Simulation summary

- Rh-Pt-Al compound Rh$_4$PtAl$_5$ (space group P4/mmm, no. 123), (1 1 0) surface plane, 8.3 Å film: DFT-r2SCAN computed band gap 0.00 eV
- scandium oxide (ScO$_2$) (space group C2/m, no. 12), Se replacing O (next to 4 Sc), 1 in 16: GW (G0W0 from r²SCAN) computed largest spacing between adjacent energy levels near the Fermi level 4.864 eV, computed E$_{gap}$ (HOMO-LUMO) 4.864 eV
- Ti-Pd-Au compound TiPdAu (space group I4mm, no. 107): DFT-PBEsol (remark: without LO-TO splitting) top zone-centre optical mode 218 cm^-1
- zirconium rhodium arsenide (ZrRhAs) (space group F$\bar{4}$3m, no. 216), (1 1 0) surface plane, 8.5 Å film: DFT-HSE06 computed lowest direct bandgap 0.593 eV
- HfRh2Zn (space group P4/mmm), neutral Zn vacancy, 32-atom cell, from the pure elements: DFT-r2SCAN energy of formation 2.34 eV
- TiAu2Cu (space group P4/mmm): BEEF-vdW net magnetization 0.19 Bohr magnetons per atom
- yttrium iron silicide (Y$_3$Fe$_7$Si$_2$) (space group C2/m, no. 12), neutral Fe-on-Y antisite (16-fold site), 36-atom cell: HISS density of states within about 0.4 eV of the Fermi energy 0.294 states/eV per atom, spin polarization near the Fermi level -6.22 %, total magnetization of the cell 48.39 μB, maximum spin magnetic moment on a single atom 3.304 μB
- Ni2AgIn (space group P-6m2), Mg substituting for In (9-fold site), 1 in 9: HISS density of states within about 0.4 eV of the Fermi energy 0.393 states/eV per atom